* InAl<sub>5</sub>N<sub>5</sub>P in P3m1, #156: MACE-MPA-0 (machine-learned potential) incompressibility 149 GPa